First-principles data

DFT-r2SCAN gives rhombohedral Ba7Ti2Nb4O21 in R-3m a nearest neighbours (Nb–O) of 1.84 Å, a nearest neighbours (Ti–O) of 1.85 Å and a nearest neighbours (Ba–O) of 2.69 Å.

DFT-HSE06 gives triclinic C6H6AgClN4O4 in P-1 a calculated band gap of 4.74 eV.

DFT-r2SCAN gives monoclinic Ba3Sr3Ca8 in C2/m a shear modulus of 7.2 GPa, a Young's modulus of 18.3 GPa, a Poisson ratio of 0.27, a density of 2.33 g/cm³, a hydrostatic bulk modulus of 13.1 GPa and a universal anisotropy index of 4.0.

DFT-r2SCAN gives monoclinic K4LiReO6 in C2/m a mean Bader charge (K) of 0.83 e, a mean Bader charge (Li) of 0.91 e, a mean Bader charge (Re) of 3.10 e and a mean Bader charge (O) of -1.22 e.

DFT-r2SCAN gives TlCu2O2(SeO4)2 in C2/m a calculated band gap of 0.00 eV.

r²SCAN+U gives monoclinic FeSnF4 in C2/c a hole mass (at 14° from [10−1]) of 4.1 m_e, a hole mass (at 29° from [101]) of 12 m_e and a hole mass (along b) of 15 m_e.

DFT-r2SCAN gives orthorhombic ScNbCo2Sb2 in Pmn21 a mean Bader charge (Sc) of 1.51 e, a mean Bader charge (Nb) of 1.18 e, a mean Bader charge (Co) of -0.83 e and a mean Bader charge (Sb) of -0.51 e.

r²SCAN+rVV10 predicts that tetragonal Cs2TlAg3Cl6 in P4/mmm has an electron density of states mass of 0.47 m_e, an effective density of conduction states at 300 K of 8.1e+18 per cm³, a distance to the next conduction band of 0.51 eV, a hole mass of 0.70 m_e, a hole density of states mass of 1.7 m_e and an effective density of valence states at 300 K of 5.6e+19 per cm³.